Computed values

Calculations on La2Cu4GeP3 (P-4m2) with DFT (r2SCAN) yield an a-axis length of 4.197 Å, a lattice parameter c of 9.653 Å, a density of 6.813 g/cc, an average nearest-neighbor distance ⟨d<sub>NN</sub>⟩ of 2.543 Å and a mean P–neighbor distance (4 nearest neighbors) of 2.425 Å.

Calculations on the tetragonal Hf<sub>2</sub>Ni<sub>2</sub>AlSb(010) surface (No. 122) (10.5 Å thick layer) with EV93 yield a work function of 3.53 eV.

Calculations on Sn2Ge3Te5 (R3m) with SCAN+rVV10 yield a calculated max. energy gap near E<sub>F</sub> of 0.409 eV and a calculated HOMO-LUMO energy gap ΔE<sub>HL</sub> of 0.409 eV.

With DFT-PBEsol, we obtain for the orthorhombic SrCuO<sub>2</sub>(100) surface (8.9 Å thick layer) a work function of 2.62 eV.

With hybrid DFT (HSE06), we obtain for the (11-20) surface of Sc2AsSe (R-3m) (3.8 Å film) (remark: doubtful: it includes the strain energy of another functional's geometry) a γ<sub>surf</sub> of 1.04 J/m^2.

With hybrid DFT (HSE06), we obtain for a Ga atom occupying an In lattice site in orthorhombic K<sub>3</sub>InP<sub>2</sub> (No. 72) (dopant: Ga, 25%) a calculated max. energy gap near E<sub>F</sub> of 1.487 eV and a calculated HOMO-LUMO energy gap ΔE<sub>HL</sub> of 1.487 eV.

Calculations on InGa2TeSSe (Cm, No. 8) with rev-vdW-DF2 yield an effective mass of electrons of 0.21 m0.

Calculations on RaFAt (P4/nmm) with mBEEF yield an effective mass of electrons of 0.24 m0.

Calculations on a neutral As-on-Al antisite (site 1 of 7) in Al7P3As4 (R3m) (42-atom cell) with rMS-RPBEl yield a calculated max. energy gap near E<sub>F</sub> of 0.571 eV and a calculated HOMO-LUMO energy gap ΔE<sub>HL</sub> of 0.339 eV.

With r²SCAN-L, we obtain for orthorhombic ZrV<sub>3</sub>Co<sub>2</sub> (No. 42) a density of states within about 0.4 eV of the Fermi energy of 1.196 states/eV per atom.

Calculations on a Mo atom occupying an Au lattice site in B11 TiAu (substitution level 1/16) with DFT-PBEsol yield a density of states within about 0.4 eV of the Fermi energy of 0.725 states/eV per atom.

Calculations on CoCuSn6 (R-3) with DFT (r2SCAN) yield a wavenumber of the lowest-lying optical phonon at the Brillouin zone centre (negative if imaginary) of 16.16 cm^-1.

Calculations on the rhombohedral Sc<sub>2</sub>Rh<sub>4</sub>ZnSn(10-10) surface (No. 166) (5.1 Å thick layer) with hybrid DFT (HSE06) (remark: doubtful: it includes the strain energy of another functional's geometry) yield a γ<sub>surf</sub> of 1.96 J/m^2.

Calculations on tetragonal NaAgGaBO<sub>4</sub> (No. 82) with TASK (remark: doubtful) yield a hole effective mass (harmonic mean over directions) of 1.747 m0.

Calculations on a neutral vacancy on the Rh sublattice in tetragonal SrRhGeSi<sub>2</sub> (No. 107) (25-atom cell, μ<sub>i</sub> = μ<sub>i</sub>(pure element)) with hybrid DFT (HSE06) (remark: doubtful: it includes the strain energy of another functional's geometry) yield a formation energy E<sub>f</sub> of 3.49 eV.

With SOGGA, we obtain for a Sn atom occupying an In lattice site in triclinic Ca<sub>8</sub>PtIn<sub>2</sub> (No. 2) (substitution level 1/6) a density of states within about 0.4 eV of the Fermi energy of 0.713 states/eV per atom.

With hybrid DFT (HSE06), we obtain for neutral Ge on the Fe site (site 2 of 2) in hexagonal MnFe<sub>6</sub>Ge (No. 187) (24-atom cell, μ<sub>i</sub> = μ<sub>i</sub>(pure element)) (remark: doubtful: it includes the strain energy of another functional's geometry) a formation energy E<sub>f</sub> of 0.00 eV.

Calculations on Sr2Ca2Si3GeN4 (Pm) with PET-OMat-S (machine-learned potential) (remark: doubtful: the cell and its end members may not have kept one structure) yield a mixing enthalpy with respect to P21/m SrCaGe<sub>2</sub>N<sub>2</sub> and P21/m SrCaSi<sub>2</sub>N<sub>2</sub> of 23.77 meV per atom.

With DFT-PBEsol, we obtain for cubic Mg<sub>3</sub>Gd (No. 225) (remark: not the ground state) a density of states within about 0.2 eV of the Fermi energy of 0.730 states/eV per atom, a ⟨v<sub>F</sub>⟩ of 3.917 10⁵ m/s, a spin polarization P close to the Fermi level of -29.15 % and a largest atomic spin magnetic moment of 7.090 μ_B.

Calculations on an In atom occupying a Ge lattice site (next to 4 Ge) in orthorhombic ordered Ge<sub>0.75</sub>Si<sub>0.25</sub> (No. 25) (substitution level 1/24) with DFT (r2SCAN) yield a substitutional energy of 0.68 eV.

With DFT (r2SCAN), we obtain for the (1 1 0) facet of Fr2NaAlCl6 (Fm-3m) (slab thickness = 10.9 Å) an ionization energy of 6.77 eV.

Calculations on the monoclinic Sc<sub>2</sub>Zr<sub>2</sub>N<sub>3</sub>(001) surface (No. 12) (16.3 Å thick layer) with hybrid DFT (HSE06) yield a work function of 3.47 eV.

Calculations on tetragonal MgZr<sub>2</sub>Rh (No. 99) with WC (remark: doubtful: it includes the strain energy of another functional's geometry) yield a ΔE<sub>f</sub> of -0.40 eV/atom.

Calculations on the orthorhombic Co<sub>2</sub>Al(100) surface (No. 65) (8.0 Å thick layer) with DFT (r2SCAN) (remark: doubtful: it includes the strain energy of another functional's geometry) yield a γ<sub>surf</sub> of 2.29 J/m^2.

Calculations on the (010) surface of Zr5CN4 (Immm) (4.6 Å film) with DFT-PBEsol (remark: doubtful) yield a density of states within about 0.2 eV of the Fermi energy of 0.497 states/eV per atom.

With DFT (r2SCAN), we obtain for the (10-10) surface of YbAuSb (P63mc) (16.1 Å film) (remark: 4f levels left out) an E<sub>vac</sub> − E<sub>CBM</sub> of 4.14 eV.

With vdW-DF-C09, we obtain for rhombohedral V<sub>3</sub>CrSe<sub>8</sub> (No. 166) a magnetic moment per atom of 0.39 μB per atom.

Calculations on the (010) surface of Mg4La2PtCu (Amm2) (6.5 Å film) with hybrid DFT (HSE06) yield a work function of 3.16 eV.

With r²SCAN+SOC, we obtain for the cubic ScHfIrPd(110) surface (No. 216) (4.6 Å thick layer) a work function of 3.72 eV.

Calculations on an As atom occupying a Se lattice site (site 4 of 6) in a sheet of PdZrWSe<sub>6</sub> (substitution level 1/18) with DFT (r2SCAN) (remark: doubtful) yield a work function of 5.43 eV.

Calculations on hexagonal La<sub>3</sub>CoAl<sub>3</sub>Si<sub>2</sub> (No. 189) with DFT (LDA) yield a density of states within about 0.2 eV of the Fermi energy of 0.414 states/eV per atom.

With PET-OMat-S (machine-learned potential), we obtain for a neutral vacancy on the Cl sublattice in tetragonal Cs<sub>2</sub>MoCl<sub>4</sub>I<sub>2</sub> (No. 139) (36-atom cell, μ<sub>i</sub> = μ<sub>i</sub>(pure element)) a formation energy E<sub>f</sub> of 1.70 eV.